Calculated properties

* Sb3AlSe2S2Te2 (No. 8): rVV10 lowest optical phonon at the zone centre (negative if imaginary) 37.16 cm⁻¹
* Cu2Au3Zr3 (No. 189): PBEsol lowest optical phonon at the zone centre (negative if imaginary) 74.66 cm⁻¹